Computed values

orthorhombic Si$_2$GeO$_6$ (space group C222), -1.6% isotropic strain within the (001) plane
functional: PBE
largest Ge–ligand distance in the first coordination shell: 1.741 angstrom
ε$_{zz}$ (z normal to the (001) plane): 1.949 %

monoclinic SnGeSi$_4$O$_{12}$ (space group C2), -0.8% isotropic strain within the (001) plane
functional: PBEsol
largest Ge–ligand distance in the first coordination shell: 1.741 angstrom
ε$_{zz}$ (z normal to the (001) plane): 0.303 %

orthorhombic ordered Si$_{0.5}$Ge$_{0.5}$ (space group Imm2)
functional: PBEsol
largest Ge–ligand distance in the first coordination shell: 2.461 angstrom

monoclinic W$_3$MoGeSi$_7$ (space group Pm), -2% isotropic strain within the (010) plane
functional: r2SCAN
largest Ge–ligand distance in the first coordination shell: 2.644 angstrom
ε$_{zz}$ (z normal to the (010) plane): 0.700 %

MgGeO3 (space group C2/m), +1.5% uniaxial strain along [100]
functional: PBE
largest Ge–ligand distance in the first coordination shell: 1.841 angstrom
average transverse strain: -0.281 %

SnGe9 (space group Imm2), +2.25% uniaxial strain along [100]
functional: PBEsol
largest Ge–ligand distance in the first coordination shell: 2.632 angstrom
average transverse strain: -0.506 %

orthorhombic ordered Si$_{1.5}$Ge$_{0.5}$C (space group Imm2), -4.5% isotropic strain within the (001) plane
functional: PBEsol
largest Ge–ligand distance in the first coordination shell: 2.368 angstrom
ε$_{zz}$ (z normal to the (001) plane): 3.412 %

monoclinic SnGe$_2$SiO$_8$ (space group C2), -1.5% isotropic strain within the (100) plane
functional: PBEsol
largest Ge–ligand distance in the first coordination shell: 1.759 angstrom
ε$_{zz}$ (z normal to the (100) plane): 0.724 %

orthorhombic GeS (space group Pnma), [001] axis strained uniaxially by +1%
functional: rev-vdW-DF2
largest Ge–ligand distance in the first coordination shell: 2.463 angstrom
average transverse strain: -0.245 %

monoclinic CoPtGeSi (space group Pm), -0.75% isotropic strain within the (001) plane
functional: PBE
largest Ge–ligand distance in the first coordination shell: 2.840 angstrom
ε$_{zz}$ (z normal to the (001) plane): 0.750 %

monoclinic ordered GeS$_{0.25}$Se$_{0.75}$ (space group Pm), -3% isotropic strain within the (001) plane
functional: rev-vdW-DF2
largest Ge–ligand distance in the first coordination shell: 2.616 angstrom
ε$_{zz}$ (z normal to the (001) plane): 0.869 %

monoclinic ordered Ge$_{0.3}$Si$_{0.7}$ (space group Cm), +1% isotropic strain within the (100) plane
functional: PBE
largest Ge–ligand distance in the first coordination shell: 2.473 angstrom
ε$_{zz}$ (z normal to the (100) plane): -0.474 %

HfSnGe2O8 (space group Cmm2), +2.25% biaxial strain in the (001) plane
functional: PBEsol
largest Ge–ligand distance in the first coordination shell: 2.010 angstrom
ε$_{zz}$ (z normal to the (001) plane): -1.326 %

GeSi3O8 (space group C2), -1.6% biaxial strain in the (001) plane
functional: PBEsol
largest Ge–ligand distance in the first coordination shell: 1.743 angstrom
ε$_{zz}$ (z normal to the (001) plane): -0.202 %

orthorhombic GeTeO$_4$ (space group Cmmm)
functional: PBEsol
largest Ge–ligand distance in the first coordination shell: 1.966 angstrom

monoclinic ordered NiGe$_{0.25}$Si$_{0.75}$ (space group Pm), [010] axis strained uniaxially by +2%
functional: PBEsol
largest Ge–ligand distance in the first coordination shell: 2.747 angstrom
average transverse strain: -0.810 %

orthorhombic Cu$_2$GeTe$_3$ (space group Imm2), -2% isotropic strain within the (100) plane
functional: PBEsol
largest Ge–ligand distance in the first coordination shell: 2.689 angstrom
ε$_{zz}$ (z normal to the (100) plane): 2.018 %

monoclinic ordered Sn$_{0.5}$Ge$_{0.5}$O$_2$ (space group P2$_1$/c), +1% isotropic strain within the (001) plane
functional: PBE
largest Ge–ligand distance in the first coordination shell: 2.011 angstrom
ε$_{zz}$ (z normal to the (001) plane): -0.682 %

MnP-type NiGe, [100] axis strained uniaxially by +1.6%
functional: PBEsol
largest Ge–ligand distance in the first coordination shell: 2.487 angstrom

monoclinic Si$_8$C$_7$Ge (space group Pm), [001] axis strained uniaxially by -2.4%
functional: r2SCAN
largest Ge–ligand distance in the first coordination shell: 2.197 angstrom
average transverse strain: 0.381 %

Ge5Si11 (space group Pm), -1% biaxial strain in the (001) plane
functional: r2SCAN
largest Ge–ligand distance in the first coordination shell: 2.409 angstrom
ε$_{zz}$ (z normal to the (001) plane): 0.374 %

monoclinic GeSi$_2$ (space group C2/m), -3% isotropic strain within the (001) plane
functional: PBEsol
largest Ge–ligand distance in the first coordination shell: 2.389 angstrom
ε$_{zz}$ (z normal to the (001) plane): 1.450 %

HfSn2GeO8 (space group Cmm2), -3% uniaxial strain along [100]
functional: LDA
largest Ge–ligand distance in the first coordination shell: 1.934 angstrom
average transverse strain: 0.639 %

orthorhombic PdGe, [100] axis strained uniaxially by +0.5%
functional: PBE
largest Ge–ligand distance in the first coordination shell: 2.986 angstrom
average transverse strain: -0.224 %